Calculated properties

Formula	Space group	Method	Electron–hole mass asymmetry (larger mean mass divided by smaller)
Sr3Sc2O5Te	P4/mmm	r2SCAN+rVV10	1.35